Computed values

| Crystal | Space group | System | Theory | Remark | Result |
|---|---|---|---|---|---|
| NbMoN2 | P63/mmc | neutral Nb-on-Mo antisite, 32-atom cell | GGA-PBE | - | density of states within about 0.4 eV of the Fermi energy 0.299 states/eV per atom |
| PtNiGe2 | Pmn21 | (100) surface plane, 5.4 Å thin film | GGA-PBEsol | - | density of states within about 0.4 eV of the Fermi energy 0.535 states/eV per atom |
| HfTi2NbN4 | P3m1 | neutral V(Nb), 32-atom simulation cell | GGA-PBE | - | density of states within about 0.4 eV of the Fermi energy 0.372 states/eV per atom |
| ordered Hf0.5Ti0.5 | Cm | neutral V(Hf) (site 3 of 3), 36-atom simulation cell | GGA-PBEsol | doubtful: the average over energy may be far from the value at the Fermi level itself, and can even change the other way | density of states within about 0.4 eV of the Fermi energy 1.194 states/eV per atom |
| HfIn2N3 | Immm | - | GGA-PBEsol | - | density of states within about 0.4 eV of the Fermi energy 0.323 states/eV per atom; orientationally averaged unscreened plasma frequency 3.637 eV; direction-averaged ρλ 18.24 10⁻¹⁶ Ω m² |
| rutile RuO2 | - | neutral V(O), 24-atom simulation cell | GGA-PBE | - | density of states within about 0.4 eV of the Fermi energy 0.698 states/eV per atom |
| TiNbC2 | R-3m | - | r²SCAN | - | density of states within about 0.4 eV of the Fermi energy 0.294 states/eV per atom |
| ordered Ga0.5In0.5As0.5Sb0.5 | R3m | C(As), substituted fraction x = 1/7 | rev-vdW-DF2 | - | density of states within about 0.4 eV of the Fermi energy 0.164 states/eV per atom |